clean Ru(0001) surface, reaction MoO2Cl2 → MoO2Cl2* (between the inhibitors) at a full inhibitor layer of trimethoxy(propyl)silane (bound by Si(nPr)(OMe)3 → SiC6H15O3* + ½ H2; 1.9 per nm²), in-plane cell area 1.57 nm²
functional: optB88-vdW//r²SCAN+rVV10
remark: not checked against measurements; the inhibitors move aside, over an unknown barrier; the top may be a constrained point on the way into the layer
transition-state energy (relative to the separated reactants): -0.41 eV

bare Mo(110), reaction Mo(NtBu)2(NMe2)2 → Mo(NtBu)2(NMe2)* + NMe2* (Mo(NtBu)2(NMe2)2 = bis(tert-butylimido)bis(dimethylamido)molybdenum) at a full inhibitor layer of butylphosphonic acid (bound by BuPO3H2 → PC4H10O3* + ½ H2; 5.9 per nm²), 1.54 nm² cell, gas at 10 Pa
functional: transition-state theory on r²SCAN+rVV10
remark: not checked against measurements; a structure isn't fully relaxed; a surface atom is drawn up, over an unknown barrier; an inhibitor lifts off the surface, over an unknown barrier; from a constrained structure, not a true saddle; includes a rearrangement of the surface; its electronic state is in doubt; the inhibitors move aside, over an unknown barrier; with estimated vibrations
Arrhenius activation energy of the reaction from the adsorbed state (250 °C): 4.84 eV
log10 of the prefactor of the reaction from the adsorbed state in s⁻¹ (250 °C): 8.5
log10 of the rate constant of the reaction from the adsorbed state in s⁻¹ (250 °C): -38.2
log10 of the reaction probability per collision (250 °C): -53.0